Simulation summary

Calculations on half-Heusler TaCoSn with PBEsol yield a compression modulus of 182 GPa.
Calculations on tetragonal N3 Ti2 Y1 (No. 139) with PBEsol yield a compression modulus of 224 GPa.
With PBEsol, we obtain for cubic Laves phase ZrCr₂ a compression modulus of 194 GPa. As measured, it has a bulk modulus of 162 GPa (C15).
Calculations on hexagonal Cu1 Ge1 Zr1 (No. 194) with PET-OMat-S (machine-learned potential) yield a compression modulus of 124 GPa.
With rVV10, we obtain for Hf3Se2Te4 (P-3m1) a compression modulus of 31 GPa.
Calculations on hexagonal Al3 Ge2 Pd1 Zr3 (No. 189) with PET-OMat-S (machine-learned potential) yield a compression modulus of 114 GPa.
Calculations on BaTiP2O8 (P-3m1) with SevenNet-0+D3(BJ) (machine-learned potential) yield a compression modulus of 74 GPa.
Calculations on tetragonal Cd5 O1 S4 (No. 119) with PBEsol yield a compression modulus of 68 GPa.
With PBEsol, we obtain for orthorhombic Cu1 Ir1 Ru1 Ti1 (No. 47) a compression modulus of 253 GPa.
Calculations on hexagonal La1 Pd1 Si1 (No. 187) with PET-MAD-S 1.6 (machine-learned potential) yield a compression modulus of 82 GPa.
With PBEsol, we obtain for hexagonal Cu1 Si2 Zr6 (No. 189) a compression modulus of 128 GPa.
Calculations on trigonal As1 Hg1 Sb1 (No. 156) with HSE06 yield a compression modulus of 13 GPa.
Calculations on In₂Te₅(I) with PET-MAD-S 1.6+D3(BJ) (machine-learned potential) (remark: doubtful) yield a compression modulus of 19 GPa.
With PBEsol, we obtain for trigonal Ga2 N2 Nb1 Zr3 (No. 156) a compression modulus of 164 GPa.
Calculations on tetragonal ordered Cd₀.₈Zn₀.₂Te (No. 119) with Stillinger-Weber (force field) yield a compression modulus of 45 GPa.
With PBEsol, we obtain for cubic Al1 Co1 Ir1 Zr1 (No. 216) a compression modulus of 199 GPa.
With SevenNet-l3i5 (machine-learned potential), we obtain for cubic Cu1 In1 Sc1 (No. 216) a compression modulus of 64 GPa.
With SevenNet-0 (machine-learned potential), we obtain for Ag3PS4 (I-42m) a compression modulus of 49 GPa.
With PET-OMat-S (machine-learned potential), we obtain for rhombohedral Ba1 H3 In3 Sn3 Sr2 (No. 146) a compression modulus of 35 GPa.
Calculations on PdAu4Sn (C2/m) with PBEsol yield a compression modulus of 152 GPa.
With PBEsol, we obtain for monoclinic La2 Mg1 O6 Zr1 (No. 12) a compression modulus of 142 GPa.
With PET-OMat-S (machine-learned potential), we obtain for orthorhombic Pb3 S3 Se1 Sn1 (No. 47) a compression modulus of 49 GPa.
Calculations on orthorhombic ordered In₀.₂₅Ga₀.₅Al₀.₂₅Sb (No. 38) with PET-OMat-S (machine-learned potential) yield a compression modulus of 43 GPa.
Calculations on CaVZnF6 (P312) with PBEsol yield a compression modulus of 79 GPa.
Calculations on monoclinic Ca1 Hf1 O7 Si2 (No. 5) with PBEsol yield a compression modulus of 145 GPa.
With PET-OMat-S (machine-learned potential), we obtain for tetragonal Pt8 Re1 (No. 139) a compression modulus of 249 GPa.
With PBEsol, we obtain for InGa3S4Te2 (Cm) a compression modulus of 24 GPa.
With PBEsol, we obtain for Al4AsP3 (Pmm2) a compression modulus of 83 GPa.
With PBEsol, we obtain for Hf2Zr8CuAu (I4/mmm) a compression modulus of 110 GPa.
Calculations on tetragonal Au4 Sc1 Zr3 (No. 107) with HSE06 yield a compression modulus of 126 GPa.
With SevenNet-l3i5 (machine-learned potential), we obtain for tetragonal Cs2 I2 K2 O1 (No. 139) a compression modulus of 11 GPa.
Calculations on tetragonal Al1 O2 S1 Y1 (No. 99) with LDA yield a compression modulus of 132 GPa.